Computed values

We ran r2SCAN meta-GGA on silver at the titanium position (Ag(Ti)) in tetragonal SrTiO3 (charge +1, atom: O with 1 Ag at 1.98 Å, 1 Ti at 2.01 Å and 4 Sr at 2.61 to 2.94 Å, 2.0 Å from the defect) (remark: metastable, as the same atoms form a lower defect) and found that its ground-state partial charge on oxygen from Bader analysis is -1.12 e and its defect-induced change in the Bader charge on oxygen is 0.19 e.
We ran r2SCAN meta-GGA on interstitial F at the Sb core of the 30° Shockley partial in cubic GaSb (space group #216) (Burgers vector 1/6⟨112⟩, line along ⟨110⟩, glide plane (111), core structure: glide set, with its core atoms paired along the line, one defect per 17.3 Å of line) (remark: this method missed its lab check in Si; includes the potential of a charged line, which depends on the cell) and found that its segregation energy to the dislocation for charge state -1, sign chosen so that positive means attraction is 0.81 eV.
When a defect pair of hafnium at the silicon position and phosphorus at the silicon position (Hf(Si)–P(Si)) in α-quartz SiO2 (space group #154) (charge 0, spin 1/2, about C1 symmetry, nucleus: P with 4 O at 1.58 to 1.73 Å, part of the defect and with the most spin) is calculated with PBEsol on HSE06 geometries (remark: this charge is never the stable one; the isotropic part lacks core polarization; in a test radical the isotropic part was over 25% off the all-electron value), the isotropic hfcc a(³¹P) is 3284 MHz and the b(³¹P) (A∥ = a + 2b) is 131 MHz.
When the cleavage of the Si–O bond by H2O2 (O–O bond retained) in water for the SiF3-OSi(OH)3 cluster model of SiO2 (3 further explicit waters, etchant at 1 mol/L, associative path) is calculated with ωB97M-V/C-PCM//B3LYP-D4 (remark: this method missed its lab check; the change with temperature is unreliable), the per-bond log10 TST rate (rate in s⁻¹) for 1 M etchant at T = 80 °C is 1.4.
We ran rev-vdW-DF2 on an adlayer of CH3CH(CH2)CH3 on Al/Ru-terminated RuAl(110) (1.01 nm² cell) (remark: not checked against measurements; a forced packing, past saturation) and found that its mean reaction energy per adsorbate for forming the adlayer from CH4(g) and H2(g), at 5.9 nm⁻² is 2.85 eV, its mean reaction energy per adsorbate for forming the adlayer from CH4(g) and H2(g), at 6.9 nm⁻² is 3.76 eV and its mean reaction energy per adsorbate for forming the adlayer from CH4(g) and H2(g), at 7.9 nm⁻² is 4.85 eV.
We ran r2SCAN meta-GGA on carbon at the selenium position (C(Se)) in cubic ordered Mg0.125Zn0.875Se (space group #216) (an ordered alloy, on the 16e site with 3 Zn + 1 Mg neighbours at a mean 2.47 Å) and found that its Bader charge of the C atom in charge state +2 is -1.04 e, its Bader charge of the C atom in charge state +1 is -1.14 e, its Bader charge of the C atom in charge state -1 is -1.40 e and its Bader charge of the C atom in charge state -2 is -1.66 e.
When the reaction GaCl2* + H* → GaCl* + HCl(g) (elimination from an adsorbed fragment; the group's Cl leaves with the other site's H) at two bonded surface atoms (In-H and N-GaCl2) on otherwise adsorbate-free InN(10-10) surface (1.61 nm² cell) is calculated with HSE06-D3(BJ)//r²SCAN+rVV10 (remark: not checked against measurements; the products lie above the transition state; the saddle covers only part of the step; the surface rearranged as it relaxed), the activation barrier is 0.24 eV and the max(Ej − Ei) over all states i and later states j of the reaction path, including the desorbed state is 2.06 eV.
When the reactant complex of the gas-phase ligand exchange Ir(CH2CHCHCH2)Cp + Al(CH3)3 → Ir(CH2CHCHCH2)(CH3) + Al(CH3)2Cp (singlet) is calculated with ωB97X-D3(BJ), the r_Al–C (bond formed during the reaction) is 2.99 Å and the MBO(Al–C) for the bond formed during the reaction is 0.03.
When the fluorine-on-oxygen substitutional defect in amorphous indium-gallium-zinc oxide (In:Ga:Zn molar ratio of 1:4:1) (at an O site originally bonded to Ga at 1.82 Å, Ga at 2.03 Å, Ga at 2.18 Å, In at 2.34 Å, Fermi level at the conduction band minimum, against ½F2 and ½O2) is calculated with HSE06 hybrid DFT (remark: a learned potential made the glass; not checked against measurements; one site in one model), the defect formation energy, q = +1 is -0.14 eV and the defect formation energy, q = -1 is 0.29 eV.
When a silicon vacancy (V(Si)) in tetragonal ZrSiO4 (space group #141) (charge 0, spin 1, about C1 symmetry, nucleus: O with 2 Zr at 1.97 Å, 2.44 Å from the atom with the most spin) is calculated with PBEsol on HSE06 geometries (remark: a lower, rearranged state exists; the state is in doubt), the a_iso(¹⁷O) is -5.98 MHz, the anisotropic part b of the ¹⁷O hyperfine interaction (A∥ = a_iso + 2b) is -4.67 MHz, the e²qQ/h for ¹⁷O is -0.73 MHz and the Voronoi spin population of the atom is 0.065 electrons.
We ran r²SCAN+rVV10//rev-vdW-DF2 on gaseous Hf2(C8H14NO2)2(OiPr)6 in the saturated vapor over solid Hf2(C8H14NO2)2(OiPr)6 (C8H14NO2 has SMILES COCCN=C(C)C=C(C)[O-]) (molecular crystal, space group P-1, 1 formula unit per primitive cell, hypothetical packing copied from the Zr analogue) (remark: the same calculation in rev-vdW-DF2 missed its lab check on differences between like compounds; melting and decomposition are ignored) and found that its mole fraction in the saturated vapor at a total pressure of 1 Torr is 0.0083.
We ran rev-vdW-DF2 on the band of the N-H stretch of hydrogen-bonded NH bonded to three Al (one mode per cell) at the reacting site after the step N-H* + N-Hf(NH2)3* → (N)2Hf(NH2)2* + NH3 (earlier: HfCl4 binds at N-H and loses Cl as HCl, then NH3 replaces the grafted group's Cl with NH2, releasing HCl (three times)) on AlN(10-10), with one NH2 on each top Al and one H on each top N (0.9 nm² cell) (remark: the product may have lower forms) and found that its harmonic frequency ω is 3036 cm-1.